Cu₂InO₄Sc (P2/m) / r2SCAN / formation energy: -1.94 eV/atom
danburite (B₂CaO₈Si₂) / r2SCAN / formation energy: -2.99 eV/atom
GeSi₂Zr (Cmcm) / r2SCAN / formation energy: -0.44 eV/atom
half-Heusler IrSbZr / r²SCAN+rVV10 / formation energy: -1.09 eV/atom
Ge₆Pd₆Rb₃Sr₂ (I4/mmm) / r²SCAN+rVV10 / formation energy: -0.53 eV/atom
PaSiTe (Pmma) / r2SCAN / formation energy: -0.72 eV/atom
Li2Ti4Os2Rh3 (I4/mmm) / r²SCAN+rVV10 / formation energy: -0.65 eV/atom
MoO2Cl2 (Cc) / r²SCAN+D4 / formation energy: -1.66 eV/atom [measured: MoO2Cl2 (phase not stated): formation enthalpy -171.4 kcal/mol (298 K)]